## HfZrRe2Si2 in Amm2
PW91 results
electronic density of states near the Fermi level (within about 0.4 eV): 0.261 states/eV per atom

## NbTi3Si8 in Pmm2
PBE+SOC results
electronic density of states near the Fermi level (within about 0.4 eV): 0.330 states/eV per atom

## LaFe3Si2 in P6/mmm
rSCAN results
electronic density of states near the Fermi level (within about 0.4 eV): 0.648 states/eV per atom
largest local magnetic moment (spin contribution): 2.343 μB

## ordered CuS0.875Se0.125 in P3m1
PBE results
electronic density of states near the Fermi level (within about 0.4 eV): 0.710 states/eV per atom

## ReNiP in Pnma
LDA results
electronic density of states near the Fermi level (within about 0.4 eV): 0.543 states/eV per atom

## pyrite-type RuO2
PBE results
electronic density of states near the Fermi level (within about 0.4 eV): 0.536 states/eV per atom

## BaZrNi8Sn2 in Cmmm, [100] axis strained uniaxially by -1.5%
PBEsol results
electronic density of states near the Fermi level (within about 0.4 eV): 0.960 states/eV per atom

## Ge2InGa3S8 in C222, keeping the Ge2BiGa3S8 lattice
PBE results
electronic density of states near the Fermi level (within about 0.4 eV): 0.244 states/eV per atom

## PtGa4 in Fmmm
PBEsol results
electronic density of states near the Fermi level (within about 0.4 eV): 0.374 states/eV per atom

## La4Mn3FeSi4 in Pmm2
PW91 results
electronic density of states near the Fermi level (within about 0.4 eV): 0.822 states/eV per atom
spin polarisation in the vicinity of the Fermi level: -37.73 %
largest local magnetic moment (spin contribution): 2.009 μB

## GeSi3C3Sn in P3m1, +2% biaxial strain in (0001), no Poisson relaxation
GFN1-xTB (tight binding) results
electronic density of states near the Fermi level (within about 0.4 eV): 0.120 states/eV per atom
strain-induced change in total energy: 13.24 meV per atom
average of the two in-plane principal stresses (tension taken as positive): 7.174 GPa

## Mn3Fe9Co4 in Pmmm, [001] axis strained uniaxially by -0.75%
PBE results
electronic density of states near the Fermi level (within about 0.4 eV): 0.981 states/eV per atom
spin polarisation in the vicinity of the Fermi level: 15.01 %
largest local magnetic moment (spin contribution): 2.440 μB
strain-induced change in total energy: 0.313 meV per atom
uniaxial stress (tension positive): -1.227 GPa

## TaWMo2Se8 in Pmm2, (010)-plane biaxial strain: +2.25%
r²SCAN results
electronic density of states near the Fermi level (within about 0.4 eV): 0.224 states/eV per atom

## LuScAl4O8 in C2/m
PBEsol results
electronic density of states near the Fermi level (within about 0.4 eV): 0.259 states/eV per atom

## Mn3PtO in P-4m2, [110] axis strained uniaxially by +0.8%
r²SCAN results
electronic density of states near the Fermi level (within about 0.4 eV): 0.388 states/eV per atom
largest local magnetic moment (spin contribution): 4.097 μB
strain-induced change in total energy: 0.441 meV per atom
uniaxial stress (tension positive): 1.319 GPa

## NiAu in P4/mmm, ferromagnetic
PBE results
remark: doubtful
electronic density of states near the Fermi level (within about 0.4 eV): 1.130 states/eV per atom
spin polarisation in the vicinity of the Fermi level: -41.75 %

## MnFe6Co in I4/mmm
LDA results
electronic density of states near the Fermi level (within about 0.4 eV): 0.952 states/eV per atom
spin polarisation in the vicinity of the Fermi level: 21.83 %
largest local magnetic moment (spin contribution): 2.365 μB

## ThP2C in R-3m
vdW-DF-cx results
electronic density of states near the Fermi level (within about 0.4 eV): 0.478 states/eV per atom

## Sn2Si5C2Ge5 in R3m, uniaxially strained by +2% along [0001], zero transverse strain
PBE results
electronic density of states near the Fermi level (within about 0.4 eV): 0.130 states/eV per atom
strain-induced change in total energy: 4.376 meV per atom
uniaxial stress (tension positive): 3.427 GPa

## Au2N3I in R-3m
PBEsol results
electronic density of states near the Fermi level (within about 0.4 eV): 0.412 states/eV per atom

## TiVO4 in P21/c
PBE results
electronic density of states near the Fermi level (within about 0.4 eV): 0.413 states/eV per atom
spin polarisation in the vicinity of the Fermi level: 88.41 %
largest local magnetic moment (spin contribution): 0.910 μB

## MoReS3Se in Pmm2, [010] axis strained uniaxially by -0.8%
optB88-vdW results
electronic density of states near the Fermi level (within about 0.4 eV): 0.446 states/eV per atom

## Cd4InGaO6 in P2/m
r²SCAN results
electronic density of states near the Fermi level (within about 0.4 eV): 0.150 states/eV per atom

## RuCo3Si8 in R-3m, at 8 GPa
LDA results
electronic density of states near the Fermi level (within about 0.4 eV): 0.325 states/eV per atom